amorphous InGaZnO4 (cooled at 3 K/ps), In atom (bonded to 5 O; 3.34 Å from the defect) at interstitial H (charge -1; as H on metal; nearest metals Ga at 1.7 Å, Zn at 1.8 Å, Ga at 2.5 Å, In at 2.9 Å and In at 3.2 Å) by LAK on r2SCAN geometries (remark: such values missed their lab check, which had only other elements; a learned potential made the glass; usually not the lowest form at this charge) -> quadrupole coupling C_Q of ¹¹⁵In 333 MHz